LDA run on cubic BiSnAu (space group F-43m) finished: heat of formation = -0.07 eV per atom